Simulation summary

compound, symmetry, system, method, remark, result
amorphous Hf2Si2O5N2, -, "one Ar atom, at one cell's bottleneck, in a ring of 3 Hf, 1 Si, 3 N and 1 O atoms, centred 2.22 Å from the nearest atom of the undisturbed glass, closest contact Ar to N 2.50 Å", PBE0-D3(BJ) on r²SCAN+rVV10 geometries, not checked against measurements; a learned potential made the glass, "percolation barrier for permeation through the glass, measured from the free gas 3.51 eV; overall diffusion barrier along the optimal minimum-energy path (MEP) through the glass, referenced to the lowest-energy site 3.29 eV"
silanol-bearing (4.9 single SiOH per nm²) α-cristobalite SiO2(101) given 2.5 HF per nm², -, "one impact of a neutral 25 eV Ar atom, polar angle 0°, aim 0.1 Å from highest Si, trajectory clearing F at 0.4 Å above the top by 0.65 Å and Si at 1.1 Å below the top by 0.10 Å, T_slab = 0 K", r²SCAN molecular dynamics, "the total energy wasn't well conserved; one trajectory, not a mean", E_kin of the remaining atoms at the final time step (573 fs) 3.21 eV; rise in the system's potential energy when the run ends at 573 fs 4.41 eV; energy dissipated by the damping representing the surrounding solid by the end of the 573 fs run 16.62 eV
[Mg(C4H3O6)(H2O)4]- in aqueous media, -, "octahedral, singlet, ligand bound by 1 alcohol O and 1 alcohol OH, protonated at coordinated alcohol O; ligand, in any protonation state: L-tartrate", B3LYP-D4/C-PCM with 12 explicit outer waters, -, mean Mg–O(alcohol) bond length 2.034 Å; mean bond length from Mg to the ligand's alcohol OH 2.135 Å; average Mg–OH₂ bond length 2.102 Å; count of donated hydrogen bonds to outer-sphere water 6; no. of H-bonds accepted from outer H₂O 8
NiAl, Pm-3m, "in tension along [210], other stresses relaxed", r2SCAN meta-GGA, past the first instability in r2SCAN, "d(Ni–Ni) (most elongated Ni–Ni bond, tensile strain ε = 30%) 3.793 Å; d(Ni–Ni) (most elongated Ni–Ni bond, tensile strain ε = 32.5%) 3.848 Å; d(Ni–Ni) (most elongated Ni–Ni bond, tensile strain ε = 35%) 3.904 Å; d(Ni–Ni) (most elongated Ni–Ni bond, tensile strain ε = 37.5%) 3.956 Å; d(Ni–Ni) (most elongated Ni–Ni bond, tensile strain ε = 40%) 4.010 Å; d(Ni–Ni) (most elongated Ni–Ni bond, tensile strain ε = 42.5%) 4.060 Å"
4H-silicon carbide, -, "S_C-S_C pair, 4H polytype, charge +1, spin 1/2, on the hexagonal site of C and the quasi-cubic site of C, about Cs symmetry, nucleus: S with 4 Si at 2.12 to 2.29 Å, part of the defect, 2.29 Å from the atom with the most spin", r²SCAN on HSE06 geometries, the isotropic part lacks core polarization, isotropic ³³S hyperfine constant 44.0 MHz; dipolar part T of the ³³S hyperfine tensor (A∥ = A_iso + 2T) 0.93 MHz
a-InGaO (In:Ga = 2:1), -, "In atom (bonded to 6 O; to 5 O without the defect; 2.54 Å from the defect) at an O vacancy (charge +2; the missing O was bonded to 3 In; nearest metals In at 1.8 Å, In at 2.1 Å, In at 2.5 Å, In at 3.3 Å and Ga at 3.3 Å)", r2SCAN meta-GGA, "not checked against measurements; a learned potential made the glass; includes a lasting rearrangement of the glass; without the cell's charged background, about 0.2 eV higher per unit of positive charge; with the core hole its sign may differ", "In 1s binding energy shift without final-state effects, relative to the In average in the defect-free film 0.14 eV; initial-state indium 1s core-electron binding energy minus that of the same atom without the defect -0.18 eV"
ZnTe (zinc telluride), -, "point defect P_Te, q = -1, defect density 1×10²⁰ cm⁻³, without phonon-carrier scattering", r²SCAN + T-matrix and Boltzmann transport, this method missed its lab check on dopants that give free carriers; the defect's scattering is probably a little low, suppression of the phonon thermal conductivity at 300 K 21 %; thermal resistivity increment ΔW (300 K) 15 m K/kW
NbB2 (niobium diboride), P6/mmm, "O bound to the Nb vacancy, O coordinated by 2 B, vacancy formation energy included, O referenced to O2 gas and removed Nb to elemental Nb", r²SCAN+rVV10 on rescaled r²SCAN geometries, "not checked against measurements; the real crystal is probably full of vacancies, unlike this ideal one", solution energy E_sol excluding zero-point energy 1.79 eV; energy of solution corrected for zero-point vibrations using r2SCAN frequencies 1.86 eV
H at an interstitial site in amorphous In-Si oxide (In:Si = 5:1 at. ratio), -, mean across samples, DD-PBE0, "a learned potential made the glass; not checked against measurements; some of its traps are shallow in r2SCAN, and may ionise in a larger cell", "(+1/-1) charge transition level below the conduction band minimum, between the most stable site of each charge state -0.19 eV"
InGaZnO4 in the amorphous phase, -, "O atom (bonded to 1 Ga and 2 Zn; 3.14 Å from the defect) at an O vacancy with one H 2.2 Å away (charge -1; as H on metal; the missing O was bonded to 1 Ga and 2 Zn; the metals nearest to the vacant site are Zn at 1.6 Å, Ga at 1.7 Å, Zn at 1.7 Å, Zn at 2.7 Å and Zn at 3.3 Å)", LAK on r²SCAN geometries, "such values missed their lab check; a learned potential made the glass; it may ionize in a larger cell; metals trap two of the electrons, and in HSE06 such forms are almost never as stable as charge +1", ¹⁷O C_Q 3.86 MHz
H at an interstitial site in amorphous In-Hf oxide (In:Hf = 5:1 at. ratio), -, "sample-averaged, EF = CBM, ½H2 reference", HISS, a learned potential made the glass; not checked against measurements, "formation energy E^f[X^q] of the lowest-energy site, q = +1 -0.84 eV; lowest formation energy over sites at charge -1, considering only hydride configurations at -1 0.39 eV"
amorphous SiBCN with 8% H (modelled as Si28B24N54C8H10), -, "reaction Si-N + CH3OH → Si-OCH3 + H-N of one molecule with one Si-N bond, at one 1.79 Å bond picked as typical, with the attacked Si bonded to 4 N, and the leaving N to 3 Si at angles of 114° and 132° to the bond", r²SCAN on r²SCAN+rVV10 geometries, not checked against measurements; the glass is a bond-switching model; this glass's gap and easiest reactions may be those of defects, E(pre-reaction complex) − E(empty glass) − E(free molecule) -0.25 eV